First-principles data

DFT (PBEsol) run on alpha-cristobalite SiO2(101) with mixed OSiMe3/OH termination (2.4 and 2.4 groups/nm², respectively), band of the O-H stretch of weakly hydrogen-bonded OH bonded to Si (one mode per cell) at the reacting site after the step O-H* + HfCl4 → O-HfCl3* + HCl, computational cell 1.6 nm² in area (remark: not checked against measurements; one of several forms of this termination; the product may have lower forms) finished: infrared intensity (per cell, field normal to the surface) = 19 km/mol